## 2H-AlN, magnesium–yttrium complex (Mg_Al–Y_Al), charge +1, spin 1, about C1 symmetry, nucleus: N with 2 Al at 1.88 to 1.91 Å, 1 Mg at 2.10 Å and 1 Y at 2.19 Å, with the most spin
r2SCAN on HSE06 geometries results
remark: in a test radical the isotropic part was over 25% off the all-electron value
isotropic ¹⁴N hyperfine coupling a: 21.2 MHz
axial ¹⁴N hyperfine coupling b (A∥ = a + 2b): 14.9 MHz